Simulation summary

AuI(001) (P42/ncm) on top of TiO2(100) (P42/mnm)
functional: r2SCAN+rVV10 with HSE06 band edges
valence band offset ΔEv (positive if lower in TiO2): 2.87 eV
conduction band offset ΔEc (positive if lower in TiO2): 1.60 eV

PtSi deposited on Ga2AsSb(110)
functional: r2SCAN meta-GGA
specific interfacial energy: 0.663 J/m2

CaF2(110) (Fm-3m) on top of LaTaO4(001) (P21/c), fit 2
functional: r2SCAN+rVV10 with HSE06 band edges
valence band offset ΔEv (positive if lower in LaTaO4): -2.76 eV
conduction band offset ΔEc (positive if lower in LaTaO4): 1.73 eV

P63/mmc WSe2(0001) on I4/mcm SrS2(112)
functional: r2SCAN+rVV10
work of separation: 0.402 J/m2
minimum interfacial distance: 3.08 Å
interface dipole potential: 0.107 eV

BeTe(110) (F-43m) on K2HgO2(101) (I4/mmm), fit 3
functional: r2SCAN+rVV10
work of separation: 0.167 J/m2
minimum interfacial distance: 3.37 Å
interface dipole potential: 0.500 eV

P42/mnm RuIn3(001) on Fm-3m Rb2PtCl6(100)
functional: r2SCAN+rVV10 with HSE06 band edges
valence band offset ΔEv (positive if lower in Rb2PtCl6): 2.69 eV
conduction band offset ΔEc (positive if lower in Rb2PtCl6): 0.230 eV

NiB(010) (Cmcm) on ZnTe(110) (F-43m)
functional: r2SCAN+rVV10
remark: this method failed a lab check: work of separation
work of separation: 0.904 J/m2

interface of MgS with ZnxMg1−xSe (x = 0.75) on GaAs(001)
functional: HSE06 + SOC
conduction band offset ΔEc (positive if lower in MgS): -0.523 eV
valence band offset ΔEv (positive if lower in Zn0.75Mg0.25Se): -1.47 eV
calculated band gap Eg of MgS: 4.53 eV
calculated band gap Eg of Zn0.75Mg0.25Se: 2.54 eV

XeF4(10-2) (P21/c) on top of CuInS2(110) (I-42d)
functional: r2SCAN+rVV10 with HSE06 band edges
valence band offset ΔEv (positive if lower in CuInS2): -2.15 eV
conduction band offset ΔEc (positive if lower in CuInS2): 1.31 eV

Si(100) (Fd-3m) on top of InP(100) (F-43m)
functional: r2SCAN+rVV10 with HSE06 band edges
valence band offset ΔEv (positive if lower in InP): 0.419 eV
conduction band offset ΔEc (positive if lower in InP): 0.153 eV
lab value: the interface of Si with InP: valence band offset = 0.57 eV (in size, photoemission), conduction band offset = 0.41 eV (Si's edge is the higher, (110) face, amorphous Si on InP(110), staggered gaps, photoemission)

P63/mmc Os(0001) on Fm-3m CdO(100), fit 2
functional: r2SCAN+rVV10
minimum interfacial distance: 2.21 Å
interface dipole potential: 1.68 eV

F-43m CuI(110) on Pnma SnSe(100)
functional: r2SCAN+rVV10
work of separation: 0.272 J/m2
minimum interfacial distance: 2.39 Å
interface dipole potential: 0.759 eV

Pm-3m YB6(110) on Cmc21 K2S3(100)
functional: r2SCAN+rVV10
remark: this method failed a lab check: work of separation
work of separation: 1.45 J/m2

RbCaF3(110) (Pm-3m) on top of Cu2GeSe3(010) (Cc)
functional: r2SCAN+rVV10 with HSE06 band edges
valence band offset ΔEv (positive if lower in Cu2GeSe3): -5.65 eV
conduction band offset ΔEc (positive if lower in Cu2GeSe3): 2.58 eV

Fm-3m Pd(100) on Fm-3m CaF2(111)
functional: r2SCAN+rVV10 with HSE06 band edges
remark: this method failed a lab check: a barrier's change between two metals on one substrate
electron injection barrier: 4.19 eV
hole injection barrier: 5.31 eV

Fm-3m Pt(100) on Pmn21 AgCd2GaS4(010), fit 3
functional: r2SCAN+rVV10
minimum interfacial distance: 2.30 Å
interface dipole potential: 0.417 eV

interface of GaP with AlP on AlAs0.4375P0.5625(001)
functional: HSE06 + SOC
conduction band offset ΔEc (positive if lower in GaP): -0.435 eV
valence band offset ΔEv (positive if lower in AlP): 0.629 eV
calculated band gap Eg of GaP: 1.88 eV
calculated band gap Eg of AlP: 2.08 eV
lab value: the interface of AlP with GaP (zincblende): valence band offset = 0.55 eV (GaP's edge is the higher)

HfSe3 on SnSe2
functional: HSE06 with r2SCAN's spin-orbit shift
calculated band gap Eg of SnSe2: 1.45 eV
calculated band gap Eg of HfSe3: 1.05 eV

Fe(110)/ML MoTe2
functional: r2SCAN+rVV10 with HSE06 band edges
remark: this method failed a lab check: a barrier's change between two contacts, against spectra
electron injection barrier: 0.696 eV
hole injection barrier: 0.680 eV

GeSe(100) (Pnma) on top of MoSe2(0001) (P63/mmc), fit 2
functional: r2SCAN+rVV10 with HSE06 band edges
valence band offset ΔEv (positive if lower in MoSe2): 0.414 eV
conduction band offset ΔEc (positive if lower in MoSe2): 0.345 eV

Na(110) (Im-3m) on ZrB12(110) (Fm-3m), fit 2
functional: r2SCAN+rVV10
work of separation: 1.80 J/m2
minimum interfacial distance: 2.59 Å
V_CPD: -1.36 eV

Mo(100) (Im-3m)/Bi4Si3O12(100) (I-43d)
functional: r2SCAN+rVV10 with HSE06 band edges
remark: this method failed a lab check: a barrier's change between two metals on one substrate
electron injection barrier: 1.98 eV
hole injection barrier: 2.86 eV

GaAs/GaP0.5Sb0.5 on GaP0.5Sb0.5(001)
functional: HSE06 + SOC
conduction band offset ΔEc (positive if lower in GaAs): 0.481 eV
valence band offset ΔEv (positive if lower in GaP0.5Sb0.5): -0.167 eV
calculated band gap Eg of GaAs: 0.991 eV
calculated band gap Eg of GaP0.5Sb0.5: 1.30 eV

Ta(111) (Im-3m) on AgScSe2(10-12) (P-3m1)
functional: r2SCAN+rVV10
remark: this method failed a lab check: work of separation
work of separation: 2.37 J/m2

monolayer SnSe on TiS2
functional: r2SCAN+rVV10 with HSE06 band edges
remark: this method failed a lab check: a barrier's change between two contacts, against spectra
electron injection barrier: 1.54 eV
hole injection barrier: 0.00356 eV

Fm-3m Ag(111) on P-31m CdAs2O6(10-10)
functional: r2SCAN+rVV10 with HSE06 band edges
remark: this method failed a lab check: a barrier's change between two metals on one substrate
electron injection barrier: 0.0893 eV
hole injection barrier: 4.13 eV

V3B4(001) (Immm) on CdS(100) (F-43m)
functional: r2SCAN+rVV10
remark: this method failed a lab check: work of separation
work of separation: 2.64 J/m2

ZrNb2Al4 (I4/mmm)
functional: r2SCAN meta-GGA
atomic volume: 17.6 Å³ per atom

Ag2F(01-11) (P-3m1) on SrN2O6(110) (Pa-3)
functional: r2SCAN+rVV10
minimum interfacial distance: 2.34 Å
interface dipole potential: -0.252 eV

OsAs2(010) (Pnnm) on Si3Ge(210) (P-4m2) [diamond structure (310)]
functional: r2SCAN+rVV10
work of separation: 1.94 J/m2
minimum interfacial distance: 2.38 Å
interface dipole potential: -0.158 eV

PbSn0.5Ti0.5O3/KTaO3 on SrSnO3(001)
functional: a dielectric-dependent hybrid + SOC
valence band offset ΔEv (positive if lower in KTaO3): 0.733 eV
calculated band gap Eg of PbSn0.5Ti0.5O3: 3.15 eV
calculated band gap Eg of KTaO3: 3.66 eV

BeO2H2(001) (P212121) on CaO2(001) (I4/mmm)
functional: r2SCAN+rVV10
work of separation: 0.662 J/m2
minimum interfacial distance: 1.71 Å
interface dipole potential: 1.17 eV